LaNbO6Ti [#19] by DFT (r2SCAN) -> density 5.49 g/cm³, energy above competing phases 2 meV/atom, cohesive energy 6.96 eV/atom
NaNbS2 [#194] by DFT (r2SCAN) -> density 4.18 g/cm³, energy above competing phases -70 meV/atom, cohesive energy 4.79 eV/atom
InPb2Tl [#123] by DFT (r2SCAN) -> density 10.22 g/cm³, energy above competing phases 20 meV/atom, cohesive energy 2.52 eV/atom, states at Fermi level 0.44 per eV per atom
B2O6U [#15] by DFT-PBEsol -> density 5.02 g/cm³; vs expt.: density = 5.1 g/cm³ (calculated from X-ray cell, X-ray diffraction)
Cu4Nd3Sn4 [#71] by DFT (r2SCAN) -> density 8.04 g/cm³, energy above competing phases -20 meV/atom, states at Fermi level 0.21 per eV per atom
Ca2N [#166] by DFT-PBEsol -> density 2.25 g/cm³, states at Fermi level 0.30 per eV per atom
N2ScTa [#194] by r2SCAN+rVV10 -> density 9.89 g/cm³, cohesive energy 7.48 eV/atom, states at Fermi level 0.007 per eV per atom
Ga2ZrSe4 [R3m] by r2SCAN+rVV10 -> density 5.20 g/cm³, energy above competing phases 0 meV/atom, cohesive energy 4.32 eV/atom
P2Rh2Tb [#129] by DFT (r2SCAN) -> density 8.91 g/cm³, energy above competing phases 49 meV/atom, states at Fermi level 0.44 per eV per atom
Br2Ge3Se2 [#4] by DFT (r2SCAN) -> density 4.38 g/cm³, energy above competing phases 53 meV/atom, cohesive energy 3.10 eV/atom
BiCa [#221] by DFT (r2SCAN) -> density 6.67 g/cm³, energy above competing phases 139 meV/atom, cohesive energy 2.98 eV/atom, states at Fermi level 0.66 per eV per atom
CaN6 [#15] by DFT (r2SCAN) -> density 2.05 g/cm³, energy above competing phases 137 meV/atom, cohesive energy 4.55 eV/atom; vs expt.: CaN6 (Fddd): density = 2.2 g/cm³
B3NaSi [#166] by DFT (r2SCAN) -> density 2.35 g/cm³, energy above competing phases -63 meV/atom, cohesive energy 5.02 eV/atom
elpasolite Cl6Cs2ErNa by r2SCAN+rVV10 -> density 3.75 g/cm³, energy above competing phases -31 meV/atom
InNiPtSb [#156] by DFT (r2SCAN) -> density 10.89 g/cm³, energy above competing phases 30 meV/atom, cohesive energy 4.23 eV/atom, states at Fermi level 0.43 per eV per atom
2H-MoTe2 by rev-vdW-DF2 -> density 7.66 g/cm³, energy above competing phases -77 meV/atom; vs expt.: density = 7.7 g/cm³ (hexagonal, 298 K)